Simulation summary

| compound | symmetry | method | remark | energy of formation [eV/atom] |
|---|---|---|---|---|
| rhombohedral ordered Mg0.8Hg0.2Te | R3m | hybrid DFT (HSE06) | - | -0.89 |
| monoclinic potassium thallium indium bromide (KTl2InBr4) | P2/m | DFT (r2SCAN) | - | -1.25 |
| IrPdCuAl | F-43m | DFT (LDA) | - | -0.52 |
| rhombohedral In4GaPSb4 | R3m | DFT (LDA) | - | -0.10 |
| trigonal strontium magnesium phosphide (SrMg5P4) | P-3m1 | optB88-vdW | - | -0.93 |
| tetragonal lutetium tantalate | I-4m2 | SCAN | - | -3.46 |
| orthorhombic Ca4NPTe | Cmcm | DFT (r2SCAN) | - | -1.43 |
| tetragonal InSbSe2 | P4/mmm | r2SCAN+D3(BJ) | doubtful | -0.28 |
| monoclinic Ba6SSe3Te2 | C2/m | AM05 | doubtful: it includes the strain energy of another functional's geometry | -1.93 |
| monoclinic calcium tin oxide (CaSn2O5) | C2/c | DFT (r2SCAN) | - | -2.13 |
| hexagonal lanthanum gallate | P6_3/mmc | DFT (PBEsol) | - | -2.65 |
| tetragonal iron cadmium selenide (FeCd3Se4) | P-42m | hybrid DFT (HSE06) | - | -0.74 |
| rhombohedral In7PAs6 | R3m | SCAN+rVV10 | doubtful: it includes the strain energy of another functional's geometry | -0.30 |
| tetragonal Zr-Cu-In compound ZrCuIn2 | P4/mmm | LAK | doubtful: it includes the strain energy of another functional's geometry | -0.22 |
| Li2Ca2SbBi | P-6m2 | hybrid DFT (HSE06) | - | -0.97 |
| trigonal hafnium niobium tin carbide (HfNbSnC) | P-3m1 | DFT (r2SCAN) | - | -0.69 |
| tetragonal SbSeO | I4/mmm | SevenNet-0 (machine-learned potential) | - | -0.72 |
| monoclinic zirconium tin telluride (ZrSnTe4) | P2/m | rev-vdW-DF2 | - | -0.47 |
| hexagonal BeZn2OTe2 | P6_3mc | hybrid DFT (HSE06) | - | -0.76 |
| orthorhombic magnesium cadmium oxide (Mg2CdO3) | Cmcm | DFT (r2SCAN) | - | -2.33 |
| cubic Ir-Re compound IrRe3 | Pm-3m | hybrid DFT (HSE06) | doubtful: it includes the strain energy of another functional's geometry | -0.12 |
| L12 TiPt3 | Pm-3m | vdW-DF2 | - | -0.79 |
| monoclinic zirconium tantalum carbide (ZrTaC) | P2_1/m | DFT (PBEsol) | - | -0.61 |
| trigonal Ba-Ca-Cu-Ag compound BaCaCu2Ag2 | P-3m1 | DFT (PBEsol) | - | -0.12 |